Task: estimate the LAK on r²SCAN geometries result for an In atom (bonded to 6 O; 3.39 Å from the defect) at an O vacancy with one H 3.3 Å away (charge -1; as H on metal; the missing O was bonded to 3 In; the metals nearest to the vacant site are In at 1.4 Å, In at 1.9 Å, In at 2.3 Å, In at 3.1 Å and In at 3.8 Å) in a-In<sub>2</sub>O<sub>3</sub> (remark: such values missed their lab check, which had only other elements; a learned potential made the glass; metals trap two of the electrons, and in HSE06 such forms are almost never as stable as charge +1).
Answer: ¹¹⁵In quadrupolar coupling constant C_Q 271 MHz